Simulation summary

Ti2TaAl2C2(0001) slab (R-3m), sites: 2
functional: the study of adsorption in the RPA (on RPBE's orbitals and structures)
E_top − E_other for CO (RPA, most favorable other site): 0.47 eV

RbCu9MgMnSb4S13 (C2)
functional: HSE06
E_f: -0.49 eV per atom

Ti8Si3N10 (R3m)
functional: r2SCAN
net magnetization: 0.00 μ_B/atom

CsCuAl2Se4(101) slab (Ima2)
functional: r2SCAN
remark: may be polar
surface energy γ: 0.28 J m⁻²

Bi2Te (P-3m1)
functional: r²SCAN+rVV10
G-modulus: 20 GPa
modulus of elasticity: 50 GPa

Mn2GeTe4 olivine, neutral vacancy on the Ge sublattice
functional: r²SCAN+rVV10
change in net magnetic moment per vacancy: 0.19 μB

Ge8Se7S (P-1)
functional: r²SCAN+D4
V/N: 23.6 Å³ per atom

Ta2ReAu (P4/mmm)
functional: r2SCAN
ρ: 18.23 g/cm³
decomposition energy (negative if stable): 37 meV/atom
atomization energy per atom: 6.93 eV per atom
density of states at the Fermi energy: 0.34 per eV per atom

Zr3GeO7(100) slab (P-1)
functional: r2SCAN
ionization potential (IP): 6.44 eV

PdAlO4 (Cmmm)
functional: r2SCAN
largest atomic magnetic moment: 0.18 μB
magnetization: 0.17 T
absolute spin polarisation at the Fermi level: 62 %
energy advantage of parallel spin alignment over the best alternative arrangement: 5 meV per magnetic atom

(NH4)3KSn4F12 (P1)
functional: HSE06
calculated min. direct gap: 4.85 eV
calculated E_gap with SO coupling: 4.76 eV

Gd2Pd2O7(001) slab (Imma)
functional: r2SCAN
remark: may be polar
surface energy γ: 1.57 J m⁻²